AgMnSe2 [P-3m1, no. 164], neutral vacancy on the selenium sublattice (VSe), 36-atom simulation cell, with respect to the elemental phases by r²SCAN -> ΔEf 1.28 eV
Cs3K2AuAs2, slab cut parallel to the (11-20) plane, thickness ≈ 9 Å, indices referred to the ordered cell, In substituted for the outermost Au by GGA-PBEsol -> E_vac − EF 2.42 eV
VW4CN4 [P3m1, no. 156], neutral antisite nitrogen on the carbon sublattice (N_C), cell size N_atoms = 40 by r²SCAN -> average outward relaxation of the first-neighbor shell around the defect 0.007 Å
Co5Al6 [C2/m, no. 12], gallium on the aluminum site (GaAl) (12-fold site), sublattice concentration 1/18 by r²SCAN -> cell length a 6.853 Å, b-axis lattice constant 11.99 Å, c 4.000 Å, avg. dopant–NN distance (12 neighbors) 2.632 Å, volume change per atom 0.007 %
half-Heusler TiIrAs [F-43m, no. 216] by HSE -> bulk modulus 196 GPa
Sc4Zn3Al (11-20) surface [R-3m, no. 166], film 7.0 angstroms in thickness by HSE -> E_vac − EF 4.01 eV
MgPtPd4 [Cmmm, no. 65], neutral boron in an interstitial position (B_i), cell size N_atoms = 36 by r²SCAN+D3(BJ)-ATM -> average DOS within approximately ±0.4 eV of the Fermi level 0.780 states/eV per atom
LaCoNiAs2 [I-4m2, no. 119] by HSE -> theoretical Eg 0.00 eV
Fe3Co4Al [P4/mmm], Mn substituting for Co, 1 in 16 by GGA-PBEsol -> cell length a 3.969 Å, c 5.624 Å, avg. dopant–NN distance (14 neighbors) 2.595 Å, volume change per atom -0.016 %
In3Ga3S2Se4 [P3m1, no. 156] by HISS -> theoretical max. energy gap near EF 1.220 eV, theoretical HOMO-LUMO gap 1.220 eV
In4GaN5 [I-4, no. 82], carbon on the nitrogen site (CN) (next to 4 In), sublattice concentration 1/15 by SCAN+rVV10 (remark: doubtful: the moment doesn't fit the electron count, so bands are partly filled on this k-mesh) -> theoretical HOMO-LUMO gap 0.000 eV
Sc2GaAlN4 [C2/m, no. 12] by LDA (remark: doubtful) -> conduction-band effective mass 0.44 mₑ